First-principles data

Sr$_4$HfZrO$_8$ [Cmmm] was studied in DFT-r2SCAN, where its enthalpy of formation equals -3.4 eV per atom. TcO$_3$ [Pm-3m] was studied in DFT-r2SCAN, where its ρ equals 4.66 g/cm³, its formation energy ΔE$_{cp}$ relative to the most competing phases equals 12 meV atom⁻¹, its cohesive energy equals 5.13 eV per atom and its N(E$_F$) equals 0.24 per eV per atom. Within HSEsol, BaAuAs [P6$_3$/mmc] is found to have an average volume per atom of 27 A^3/atom. Within r²SCAN+rVV10, Bi$_2$ZrO$_5$ [P1] is found to have a ρ of 7.98 g/cm³, a formation energy ΔE$_{cp}$ relative to the most competing phases of 56 meV atom⁻¹ and a cohesive energy of 5.38 eV per atom. Within r²SCAN+U+rVV10, VMoI$_6$ [P4$_2$/m] is found to have a theoretical energy band gap of 0.9 eV. Within r²SCAN+rVV10, Ba$_3$Mn$_4$Zn$_3$As$_4$Te$_4$ [I-4m2] is found to have an average volume per atom of 26 A^3/atom. Within DFT-PBEsol, V$_2$CrH$_6$ [Immm] is found to have an elastic shear modulus of 96 GPa and a Young's modulus of 243 GPa. HfSn$_3$O$_5$ [Pca2$_1$] was studied in r²SCAN+rVV10, where its theoretical lowest direct bandgap equals 2.20 eV. Within r²SCAN+rVV10, AlO(NO$_3$) [Pmn2$_1$] (spin polarization neglected) is found to have a ρ of 2.68 g/cm³ and a cohesive energy of 4.78 eV per atom. Co$_5$Al$_2$Te$_3$ [P6$_3$/mmc] was studied in r²SCAN+rVV10, where its average volume per atom equals 16 A^3/atom. Mn3Co2Ge5 [P21/m] was studied in DFT-r2SCAN, where its average volume per atom equals 16 A^3/atom. Within DFT-PBEsol, NiPd$_6$Sn [P4/mmm] is found to have a ρ of 11.55 g/cm³, a formation energy ΔE$_{cp}$ relative to the most competing phases of 59 meV atom⁻¹ and a N(E$_F$) of 1.16 per eV per atom. A (011) slab of ScPtZn$_2$ [Pmmn] was studied in DFT-r2SCAN, where its work function equals 3.5 eV. Within r²SCAN+rVV10, Y$_2$FeS$_4$ [Cm] is found to have a largest atomic magnetic moment of 2.89 μB and a magnetization of 0.00 T. A (001) slab of Bi$_3$Sb$_5$Te$_3$Se$_9$ [P2$_1$/m] was studied in r²SCAN+rVV10, where its IP equals 5.6 eV. Ca$_2$La$_4$Ni$_3$N$_6$ [I4mm] was studied in DFT-r2SCAN, where its compression modulus equals 114 GPa. In$_3$WN$_5$ [I-42d] was studied in DFT-r2SCAN, where its theoretical lowest direct bandgap equals 1.37 eV. MnCrF$_7$ [C222$_1$] was studied in r²SCAN+U+rVV10, where its ρ equals 4.04 g/cm³ and its formation energy ΔE$_{cp}$ relative to the most competing phases equals 34 meV atom⁻¹. Within DFT-r2SCAN, CoMn2O5(OH) [Pmn21] is found to have a largest atomic magnetic moment of 2.41 μB, a magnetization of 0.00 T and a ferromagnetic stabilization energy relative to the lowest competing magnetic order of -43 meV per magnetic atom. BiSiTe3 [R-3] (start: HSE06) was studied in G₀W₀@HSE06 with spin-orbit coupling, where its G0W0 class margin equals 0.68 eV and its signed inversion gap at the G0W0 level (negative when bands are inverted) equals 0.68 eV. Within r²SCAN+DMFT at 600 K, Mg$_3$VO$_4$ [Pm-3m] (double counting: following, bands: r2scan, kelvin: 600) is found to have a spectral weight on magnetic ions normalised to the total at the poorer edge of the DMFT energy gap, assigned 0 if there is no gap or a broad band sets it of 0.00 %. Within r²SCAN+DMFT at 600 K with a fixed double counting, paramagnetic, Ni2Pd6Ag [I4/mmm] (double counting: fixed, bands: r2scan, kelvin: 600) is found to have a band gap of the paramagnetic state from DMFT of 0.0 eV, a largest long-lived local moment along one axis in paramagnetic DMFT of 0.70 μB and a maximum root-mean-square z component of the instantaneous local moment in DMFT of 1.05 μB. BaBe$_5$P$_4$ [I-4m2] was studied in DFT-r2SCAN, where its enthalpy of formation equals -0.6 eV per atom. Within DFT-r2SCAN, Ta$_2$Fe$_3$Ga [R-3m] is found to have a largest atomic magnetic moment of 2.29 μB, a magnetization of 0.00 T, a modulus of the electron spin polarization P(E$_F$) of 0.00 % and a ferromagnetic stabilization energy relative to the lowest competing magnetic order of -29 meV per magnetic atom.